{"compound": "V", "space_group": "#229", "system": "(112) coherent twin boundary, after sliding sideways from the ideal structure, under 2% compressive biaxial strain in the plane", "method": "DFT (r2SCAN)", "remark": "not checked against measurements; a lower, probably false magnetic state was set aside", "fault energy per unit area [mJ/m²]": 242}
{"compound": "InN", "space_group": "P63mc", "system": "I2 stacking fault on (0001), under 3% compressive strain along the plane's normal, counting the work against that constant stress", "method": "HSE06 on r²SCAN geometries", "remark": "not checked against measurements", "fault energy per unit area [mJ/m²]": 140}
{"compound": "AsB", "space_group": "#216", "system": "intrinsic SF on (111), under 3% compressive strain along the plane's normal, counting the work against that constant stress", "method": "DFT (r2SCAN)", "remark": "not checked against measurements", "fault energy per unit area [mJ/m²]": 119}
{"compound": "BeO", "space_group": "#186", "system": "I1 stacking fault on (0001), under 3% tensile strain along the plane's normal, counting the work against that constant stress", "method": "HSE06 on r²SCAN geometries", "remark": "not checked against measurements", "fault energy per unit area [mJ/m²]": 35.7}
{"compound": "InP", "space_group": "#186", "system": "inversion boundary (IDB* model) with (101̄0) boundary plane", "method": "LDA on r²SCAN geometries", "remark": "not checked against measurements", "fault energy per unit area [mJ/m²]": 186}
{"compound": "Ag", "space_group": "Fm-3m", "system": "extrinsic stacking fault on (111)", "method": "RPBE on r²SCAN geometries", "remark": "not checked against measurements", "fault energy per unit area [mJ/m²]": 13.1}
{"compound": "BN", "space_group": "#216", "system": "intrinsic SF on (111), with 10×10²⁰ free electrons per cm³", "method": "PBEsol on r²SCAN geometries", "remark": "not checked against measurements", "fault energy per unit area [mJ/m²]": 238}
{"compound": "AlSb", "space_group": "#216", "system": "intrinsic SF on (111), under 2% tensile biaxial strain in the plane", "method": "PBEsol on r²SCAN geometries", "remark": "not checked against measurements", "fault energy per unit area [mJ/m²]": 32.5}
{"compound": "CdTe", "space_group": "#216", "system": "hexagonal stacking band of 4 layers on (111), both faces together", "method": "HSE06 on r²SCAN geometries", "remark": "not checked against measurements", "fault energy per unit area [mJ/m²]": 18.6}
{"compound": "intrinsic fault in the (111) stacking of a random fcc Ag₀.₇₅Cu₀.₂₅ alloy", "system": "without segregation", "method": "DFT (r2SCAN)", "remark": "this method missed its lab check", "fault energy [mJ/m²]": 19.8}
{"compound": "the intrinsic stacking fault on (111) in a random fcc Al0.917Ga0.083 alloy", "system": "without segregation", "method": "DFT (r2SCAN)", "remark": "this method missed its lab check", "fault energy [mJ/m²]": 149}
{"compound": "Ru", "space_group": "#194", "system": "extrinsic SF on (0001)", "method": "PBEsol on r²SCAN geometries", "remark": "not checked against measurements", "fault energy per unit area [mJ/m²]": 1006}
{"compound": "intrinsic stacking fault parallel to (111) in randomly alloyed cubic (zinc-blende) Ga₀.₇₅In₀.₂₅Sb", "system": "without segregation", "method": "DFT (r2SCAN)", "remark": "this method missed its lab check", "fault energy [mJ/m²]": 42.7}
{"compound": "the I2 stacking fault on (0001) in a random wurtzite Ga0.917B0.083N alloy", "system": "without segregation", "method": "DFT (r2SCAN)", "remark": "this method missed its lab check; one plane may not have kept its fault", "fault energy [mJ/m²]": 33.9}
{"compound": "Pt", "space_group": "Fm-3m", "system": "coherent twin boundary on (111), under 3% compressive strain along the plane's normal, counting the work against that constant stress", "method": "DFT (r2SCAN)", "remark": "not checked against measurements", "fault energy per unit area [mJ/m²]": 212}
{"compound": "ZnO", "space_group": "P63mc", "system": "I1 stacking fault on (0001), under 3% compressive strain along the plane's normal, counting the work against that constant stress", "method": "DFT (r2SCAN)", "remark": "not checked against measurements", "fault energy per unit area [mJ/m²]": 43.8}
{"compound": "CSi", "space_group": "#216", "system": "(110) APB, after sliding sideways from the ideal structure, under 2% tensile biaxial strain in the plane", "method": "LDA on r²SCAN geometries", "remark": "not checked against measurements", "fault energy per unit area [mJ/m²]": 1914}
{"compound": "intrinsic fault in the (111) stacking of a random fcc Au₀.₉₁₇Ni₀.₀₈₃ alloy", "system": "without segregation", "method": "DFT (r2SCAN)", "remark": "this method missed its lab check; a lower, probably false magnetic state was set aside", "fault energy [mJ/m²]": 48.5}
{"compound": "Al₃Sc", "space_group": "#221", "system": "(111) coherent twin boundary, under 2% compressive biaxial strain in the plane", "method": "DFT (r2SCAN)", "remark": "not checked against measurements", "fault energy per unit area [mJ/m²]": 107}
{"compound": "AsIn", "space_group": "#216", "system": "(110) APB, after sliding sideways from the ideal structure, under 2% tensile biaxial strain in the plane", "method": "DFT (r2SCAN)", "remark": "not checked against measurements", "fault energy per unit area [mJ/m²]": 408}
{"compound": "GaP", "space_group": "#186", "system": "I3 stacking fault, also called T2, on the (0001) plane", "method": "LDA on r²SCAN geometries", "remark": "not checked against measurements", "fault energy per unit area [mJ/m²]": -53.7}
{"compound": "Si₂Ti", "space_group": "#70", "system": "(001) stacking fault, with a shift of 1/4[110], axes b < a < c", "method": "PBEsol on r²SCAN geometries", "remark": "the same calculation in r2SCAN missed its lab check", "fault energy per unit area [mJ/m²]": 183}
{"compound": "Zn", "space_group": "#194", "system": "I3 stacking fault, also called T2, on the (0001) plane", "method": "PBEsol on r²SCAN geometries", "remark": "not checked against measurements", "fault energy per unit area [mJ/m²]": 110}
{"compound": "Ge", "space_group": "#227", "system": "(111) coherent twin boundary, under 3% compressive strain along the plane's normal, counting the work against that constant stress", "method": "DFT (r2SCAN)", "remark": "not checked against measurements", "fault energy per unit area [mJ/m²]": 46.3}